Simulation summary

formula & space group & system & method & remark & result \\
\hline
c-BN & - & Pd diffusing interstitially, path: the lowest for long-range travel, charge 0 & r²SCAN & a rival form or path lies close; not checked against measurements & diffusion barrier at -1.5% volume change under isotropic (hydrostatic) strain 2.300 eV; diffusion barrier at +1.5% volume change under isotropic (hydrostatic) strain 2.348 eV; diffusion barrier with -2% equibiaxial strain applied in the (001) plane (most favourable orientation) 2.806 eV; diffusion barrier with +2% equibiaxial strain applied in the (001) plane (most favourable orientation) 2.536 eV; diffusion barrier for the most favourable orientation under uniaxial [110] loading, strain -1% 2.435 eV; diffusion barrier for the most favourable orientation under uniaxial [110] loading, strain +1% 2.427 eV \\
wurtzite BeO & P6_3mc, no. 186 & Ga diffusing interstitially, path: the lowest for long-range travel within one plane, charge +3 & r²SCAN & not checked against measurements & diffusion barrier at -1.5% volume change under isotropic (hydrostatic) strain 2.167 eV; diffusion barrier at +1.5% volume change under isotropic (hydrostatic) strain 2.084 eV; migration barrier Em (ε_biaxial = -2%, (001) plane) 2.133 eV; migration barrier Em (ε_biaxial = +2%, (001) plane) 2.113 eV; diffusion barrier for the most favourable orientation under uniaxial [100] loading, strain -1% 2.123 eV; diffusion barrier for the most favourable orientation under uniaxial [100] loading, strain +1% 2.117 eV \\
zinc-blende AlAs & F-43m & He migration by the interstitial mechanism, path: the lowest for long-range travel, charge 0 & r²SCAN & not checked against measurements & diffusion barrier at -1.5% volume change under isotropic (hydrostatic) strain 0.762 eV; diffusion barrier at +1.5% volume change under isotropic (hydrostatic) strain 0.722 eV; diffusion barrier with -2% equibiaxial strain applied in the (001) plane (most favourable orientation) 0.762 eV; diffusion barrier with +2% equibiaxial strain applied in the (001) plane (most favourable orientation) 0.707 eV; diffusion barrier for the most favourable orientation under uniaxial [110] loading, strain -1% 0.730 eV; diffusion barrier for the most favourable orientation under uniaxial [110] loading, strain +1% 0.717 eV \\